Calculated properties

crystal & system & method & remark & calculated band gap at Γ for a periodic sheet of 70 atoms [eV] \\
\hline
one HF molecule on free-standing monolayer h-BN with a divacancy & physisorbed configuration & HSE06-D3(BJ) on r²SCAN+rVV10 geometries & the molecule can also react with the sheet & 2.88 \\